Computed values

DD-RSH-CAM gives Al_i in rutile magnesium fluoride in P4_2/mnm, no. 136 (remark: this charge state isn't settled) a nearest-neighbor Al-F distance (charge state +3) of 1.72 angstrom and a nearest-neighbor Al-F distance (charge state +1) of 1.78 angstrom.